LiAgGa2 in #119 was studied in r2SCAN+rVV10, where its magnetization M equals 0.00 μ_B/atom. Within r2SCAN, CaBiO2Cl in #11 is found to have a magnetization M of 0.00 μ_B/atom. Within r2SCAN, La2SbN in #11 is found to have a magnetization M of 0.00 μ_B/atom. Within HSE06, La8Sc7GaO24 in #2 is found to have a magnetization M of 0.00 μ_B/atom. Within r2SCAN, Li2Au4In3 in #12 is found to have a magnetization M of 0.00 μ_B/atom. Within r2SCANh, Lu15YO16Se8 in #8 is found to have a magnetization M of 0.00 μ_B/atom. TaZn7Ge8As12P4 in #1 was studied in r2SCAN (remark: the magnetic order is undecided), where its magnetization M equals 0.03 μ_B/atom. Within r2SCAN, Cd24Zn7TiO32 in #8 is found to have a magnetization M of 0.00 μ_B/atom.